First-principles data

InN (0001) face covered with adsorbed hydrogen, reaction GaCH3(g) + H* → GaH(CH3)* (insertion in a surface bond) at a surface In atom, θ_H = 0.75 ML, cell area 1.30 nm² by r2SCAN+rVV10 -> transition-state Bader charge of the reacting In atom 1.27 e, transition-state Bader charge of the reacting H atom -0.35 e, transition-state Bader charge of the reacting Ga atom 0.70 e